Computed values

## ordered Si₀.₅Ge₂.₅N₄ (No. 6), ε_biax = -1.5% in the (001) plane
LDA results
mean electron mass: 0.33 electron masses

## AlZnScO₄ (No. 160), ε_biax = -3.6% in the (0001) plane
PBEsol results
mean electron mass: 0.43 electron masses

## ordered In₀.₅Al₁.₅O₃ (No. 8), biaxially strained by +1.6% in the (001) plane, cell otherwise fixed
PBEsol results
mean electron mass: 0.31 electron masses

## CsGeBrCl2 (P4/mmm)
PBE results
mean electron mass: 0.14 electron masses

## 4H-SiC
PBEsol results
mean electron mass: 0.35 electron masses
measured: electron mass 0.36 m_e (4H, 300 K)

## ordered GaP₀.₆As₀.₄ (No. 160)
vdW-DF-C09 results
mean electron mass: 0.07 electron masses

## ZnS (No. 156), uniaxial [0001] strain of -3.6%
RPBE results
mean electron mass: 0.20 electron masses
measured: unstrained ZnS (phase not stated): electron mass 0.28 m_e (at Γ)

## Sr7CaTi8O24 (Pm-3m)
PBE results
mean electron mass: 0.57 electron masses

## ordered Cd₀.₇₅Zn₀.₂₅S₀.₇₅Se₀.₂₅ (No. 156)
PBEsol results
mean electron mass: 0.10 electron masses

## Si₂CN₄ (No. 41), ε_biax = +1.2% in the (001) plane
GFN1-xTB (tight binding) results
mean electron mass: 1.52 electron masses

## ordered Hf₀.₅Zr₀.₅S₂ (No. 10)
PBEsol results
remark: doubtful
mean electron mass: 0.53 electron masses

## Zn3S2Se (P3m1), +3% biaxial strain in the (0001) plane
GLLB-SC results
mean electron mass: 0.17 electron masses

## ordered Ge₁.₅Si₁.₅N₄ (No. 5), +3% [010]/[001] shear strain
PBE results
mean electron mass: 0.41 electron masses

## ordered Ge₀.₁₂₅Si₀.₈₇₅C (No. 160), ε = -3% along [0001], all other strain components zero
GFN1-xTB (tight binding) results
mean electron mass: 0.60 electron masses

## Hf₂SnBaO₆ (No. 123)
PBEsol results
remark: doubtful
mean electron mass: 0.84 electron masses

## ordered Mg₀.₂₅Zn₀.₇₅S (No. 6)
PBE results
mean electron mass: 0.19 electron masses